With PET-MAD-S 1.6 (machine-learned potential), we obtain for Tl3In2Cl2Br3 (No. 8) (remark: doubtful: the cell and its end members may not have kept one structure) an energy of mixing from Tl5Cl2Br3 and In5Cl2Br3 in the C2/m structure of -0.776 meV/atom.

With DFT-HSE06, we obtain for Tl2In3Cl2Br3 (No. 8) (remark: doubtful: it includes the strain energy of another functional's geometry) an energy of mixing from Tl5Cl2Br3 and In5Cl2Br3 in the C2/m structure of 0.468 meV/atom.